DFT results

Calculations on Rb2SF4Br2 (space group I4/mmm, no. 139) (constrained to the Rb2SeF4Br2 lattice) with HSE06 hybrid DFT yield a calculated bandgap of 2.15 eV.
Calculations on MoSnS2Se2 (space group P-6m2, no. 187) with vdW-DF3-opt2 yield a calculated bandgap of 0.00 eV.
Calculations on CoIrYSi2 (space group I-4m2, no. 119) with LAK yield a calculated bandgap of 0.00 eV.
Calculations on Zr4Si4SeS3 (space group I4mm) with HSE06 hybrid DFT yield a calculated bandgap of 0.00 eV.
Calculations on Al2InN3 (space group P3m1, no. 156) with HSE06 hybrid DFT yield a calculated bandgap of 2.14 eV.
Calculations on AlGa2P2As (space group I-4m2, no. 119) (-1.5% equibiaxial strain in (001)) with HSE06 hybrid DFT yield a calculated bandgap of 1.98 eV.
With HISS, we obtain for SnTi2S2Se4 (space group P3m1, no. 156) (constrained to the Hf2SnS2Se4 lattice) a calculated bandgap of 1.09 eV.
Calculations on CrTa2 (space group P4/nmm, no. 129) with DFT (PBEsol) yield a calculated bandgap of 0.00 eV.
Calculations on Pd5Ge (space group R32, no. 155) (constrained to the Pd5Sn lattice) with r2SCAN meta-GGA yield a calculated bandgap of 0.00 eV.
Calculations on NiHfP (space group P-6m2, no. 187) with HISS+SOC yield a calculated bandgap of 0.00 eV.
Calculations on Ti2NbMoN2 (space group Imm2) (on the lattice of Ti2VMoN2) with DFT-LDA yield a calculated bandgap of 0.00 eV.
Experiment gives Sc2O3 (cubic, Ia-3) a band gap of 6.0 eV. Calculations on B-type scandium oxide with r2SCAN+SOC yield a calculated bandgap of 4.08 eV.